Calculated properties

gas-phase dissociative ionization e⁻ + BCl2(OSiMe3) → BCl2 + OSiMe3⁺ (rearranged) + 2 e⁻
functional: r2SCAN-D4//ωB97X-D3(BJ)
remark: not checked against measurements
thermochemical reaction threshold ΔE(0 K): 12.28 eV

amorphous InGaZnO4 quenched at 3 K/ps, In atom (bonded to 5 O and 1 H; to 6 O without the defect; 2.19 Å from the defect) at an O vacancy holding one H (charge +1; as H on metal; the missing O was bonded to 3 In; nearest metals In at 2.1 Å, In at 2.1 Å, In at 2.2 Å, Zn at 2.9 Å and Ga at 3.4 Å)
functional: HSE06 on r2SCAN geometries
remark: such values missed their lab check, which had only other elements; a learned potential made the glass
¹¹⁵In nuclear quadrupole coupling constant (C_Q): -223 MHz

SiO2 on the (110) surface of Si0.75Ge0.25 constrained in plane to the silicon lattice, O atom (bonded to 2 Si at 1.61 Å with an angle of 142°; 4.1 Å from the defect's centre; 3.6 Å into the amorphous SiO2 from the interface) at a Si dangling bond (backed by three O) (charge 0; spin moment 1 μB; 4.3 Å into the amorphous SiO2 from the interface) in a stack
functional: PBEsol ΔSCF on HSE06 geometries
remark: atoms' shifts narrowly missed their lab check; one small model of the interface; the mean of any spin-split line
XPS binding-energy shift of O 1s from the same atom's defect-free value: 0.00 eV

bare (110) face of tungsten, reaction MoO2Cl2 → MoO2Cl* + Cl* at a full inhibitor layer of butanethiol (bound by BuSH → C4H9* + S* + ½ H2; 2.7 per nm²), less one molecule per cell,, 1.48 nm² cell
functional: r2SCAN+rVV10
remark: not checked against measurements
reaction energy to the adsorbed products, relative to the separated reactants: -4.67 eV

tetragonal molybdenum disilicide (MoSi2) (space group I4/mmm, no. 139), ruthenium-for-molybdenum substitution
functional: PBEsol on r2SCAN geometries
remark: not checked against measurements; may not be converged with the cell's size
heat of solution of ruthenium (references: bulk Ru and bulk Mo): 0.55 eV

SiOC(CH3)(CHC(CH3)(O))* → acac* + Si* on the Ni(111) surface, acac: acetylacetonate
functional: RPBE//rev-vdW-DF2
reaction barrier measured from the adsorbed reactant: 0.76 eV

α-cristobalite SiO2(101) slab bearing 4.9 single silanols (≡Si-OH) per square nanometer of surface, band of the bend of CH bonded to two C and Hf (mixed with the C-C stretch of CH bonded to two C and Hf; the highest in wavenumber of 6 such; 2 modes per cell) at the reacting site after the step O-H* + HfCp(NMe2)3 → O-Hf(C5H5)(NMe2)2* + HNMe2, 1.6 nm² cell
functional: rev-vdW-DF2
remark: not checked against measurements; the product may have lower forms
absolute IR intensity A per cell (E-field perpendicular to the surface): 3.1 km/mol

Si-terminated TaSi2(10-12) slab with one Hf atom substituted for Si in its uppermost atomic plane
functional: rev-vdW-DF2
h_Hf above the clean-surface top atomic plane: 0.42 angstrom
off-site relaxation distance of hafnium: 0.65 angstrom
nearest-neighbor Hf–Si distance: 2.63 angstrom
nearest-neighbor Hf–Ta distance: 2.77 angstrom
net Bader charge of Hf: 0.77 e
maximum host-atom displacement: 0.18 angstrom

diffusion of the Co vacancy along the coincidence interface of B20 CoSi(001) with bcc Ta(110), matched at 6:15 surface cells, rotated by 1°, Ta strained by 2.7% and -3.2%
functional: RPBE
remark: the same calculation in r2SCAN missed its lab check; an idealized interface; not relaxed in its magnetic state; the interface was relaxed in a higher electronic state
diffusion barrier along [100]: 2.75 eV
diffusion barrier along [010]: 2.75 eV

OSG (SiCOH) with one methyl group per Si atom (modeled as Si22C22O33H66), reaction Si-CH3 + HF → Si-F + CH4 of one molecule with one Si-CH3 bond, at one 1.85 Å bond picked for a low transition state, with the attacked Si bonded to 2 O and 2 C, and the leaving C to 3 H and 1 Si at angles of 111°, 111° and 113° to the bond, at the transition state
functional: r2SCAN+rVV10
remark: the glass is a bond-switching model
partial-Hessian imaginary frequency (remaining host atoms fixed): 626 cm-1
Si–C distance (attacked atom to leaving atom): 2.11 angstrom
d(Si–F) between the attacked atom and the F from the molecule: 2.00 angstrom
internuclear distance r from the transferred H to the F of the attacking molecule: 1.26 angstrom
d(C_leaving–H_transferred): 1.27 angstrom

2×1-reconstructed Si(100) with both atoms of each dimer terminated by one H apiece, reaction PCl3 → PCl2* + Cl* (opening one of the surface's Si-Si bonds), 1.18 nm² cell
functional: r2SCAN+rVV10
remark: this method missed its lab check on barriers
activation barrier from the adsorbed state: 1.48 eV
ETS relative to the separated reactants: 1.16 eV

gaseous CHF2CF2CHF2⁺, doublet, cation of: 1,1,2,2,3,3-hexafluoropropane
functional: ωB97X-D3(BJ)
vibrational zero-point energy: 1.536 eV